Task: estimate the r²SCAN result for Mo on the W site (next to 8 V) in trigonal V5W4 in P-3m1 (sublattice concentration 1/16).
Answer: lattice constant a 4.330 Å, lattice constant c 7.938 Å, mean distance from the doped site to its 8 nearest neighbours 2.644 Å and change in volume per atom -0.051 %

Q: What does r2SCAN+rVV10 give for 1T-PtSe2 in P-3m1?
A: The lattice constant a is 3.728 Å and the lattice constant c is 5.286 Å.
In experiments on it, a = 3.724, c = 5.062 Å (trigonal, C6).

Q: What does r²SCAN give for Ba substituting for Ca in CaNbRh in P4/nmm (1 in 8)?
A: The lattice constant a is 3.240 Å, the lattice constant c is 12.53 Å, the mean distance from the doped site to its 9 nearest neighbours is 3.434 Å and the change in volume per atom is 1.989 %.

Q: What does HSE give for BaPbHgO2Br2 in Cm?
A: The lattice constant a is 12.04 Å, the lattice constant b is 4.160 Å, the lattice constant c is 8.427 Å, the density is 6.831 g/cm³, the mean distance to the nearest neighbour is 2.509 Å and the β of the conventional cell is 121.9 °.

Task: estimate the r2SCAN+rVV10 result for Na on the Bi site in rhombohedral bismuth(III) telluride in R-3m (sublattice concentration 1/14).
Answer: lattice constant a 4.387 Å, lattice constant c 31.05 Å, mean distance from the doped site to its 6 nearest neighbours 3.177 Å and change in volume per atom -2.110 %

Task: estimate the r2SCAN+rVV10 result for Nb on the Hg site in cinnabar (mercuric sulfide) (sublattice concentration 1/12).
Answer: lattice constant a 4.015 Å, lattice constant c 9.650 Å, mean distance from the doped site to its 2 nearest neighbours 2.393 Å and change in volume per atom -3.884 %

Q: What does HSE give for Cr on the Ta site in orthorhombic tantala (Ta2O5) in Pmmn (x_Cr = 25%)?
A: The lattice constant a is 3.788 Å, the lattice constant b is 12.51 Å, the lattice constant c is 3.920 Å, the mean distance from the doped site to its 6 nearest neighbours is 1.920 Å and the change in volume per atom is -3.595 %.

Task: estimate the HSE result for In4Al3P4As3 in P1.
Answer: lattice constant a 4.092 Å, lattice constant b 7.074 Å and lattice constant c 12.31 Å

Task: estimate the GGA-PBEsol result for a thin (100)-oriented layer of Ca2CuFeO3S (thickness: approx. 8 Å).
Answer: lattice constant a 3.746 Å, lattice constant b 14.78 Å, mean distance to the nearest neighbour 2.074 Å and height between the outermost atoms 6.350 Å

Q: What does GGA-PBEsol give for Sn on the Al site (10-fold site) in monoclinic Fe3Al4 in C2/m (x_Sn = 8.33%)?
A: The lattice constant a is 9.991 Å, the lattice constant b is 7.502 Å, the lattice constant c is 7.758 Å, the mean distance from the doped site to its 10 nearest neighbours is 2.757 Å and the change in volume per atom is 2.112 %.

Task: estimate the r2SCAN+D3(BJ) result for I on the At site (site 3 of 3) in monoclinic TaAt4 in C2/m (sublattice concentration 1/24).
Answer: lattice constant a 13.72 Å, lattice constant b 7.893 Å, lattice constant c 9.648 Å, mean distance from the doped site to its nearest neighbour 2.717 Å and change in volume per atom -0.149 %

Task: estimate the r²SCAN result for Zn substituting for Ag in Hf3Mn2Ag in P4/mmm (1 in 4).
Answer: lattice constant a 3.167 Å, lattice constant c 10.04 Å, mean distance from the doped site to its 14 nearest neighbours 3.085 Å and change in volume per atom -0.776 %